DFT results

| formula | symmetry | method | result |
|---|---|---|---|
| C$_{13}$H$_{11}$Br$_2$NO$_3$S$_2$ | P-1, #2 | r²SCAN+rVV10 shifted to the HSE06 gap | calculated energy difference ΔE (absorption onset minus band gap) 0.03 eV; direct absorption onset at α = 10 μm⁻¹ 2.54 eV; direct absorption coefficient at 589 nm 0.00 per μm; ideal PCE at 0.5 μm absorber thickness (direct transitions only) 11.7 % |
| SrMgPd | P4/nmm, #129 | DFT (r2SCAN) | unscreened intraband plasma energy 3.92 eV; smallest eigenvalue of the unscreened plasma frequency tensor 2.77 eV; energy of the lowest plasmon mode 6.49 eV; Q$_{LSP}$ (−ε′/ε″) at 633 nm 1.1; percentage of solar radiation absorbed by an opaque slab 32 %; luminous transmittance T$_{lum}$ for a 10 nm thin film 45 % |
| SrMgIn$_{11}$ | C2/m, #12 | DFT (r2SCAN) | L* (CIELAB colour) 93; redness (a*) 0.00; b* (CIELAB color) -1; CIELAB chroma 1 |
| Ba2BiAlSe5 | Cmc21 | r²SCAN+rVV10 | 4p orbital population per Se atom (occupied states) 4.9; DOS-weighted average of E − E$_{VBM}$ over occupied Se 4p states -1.68 eV |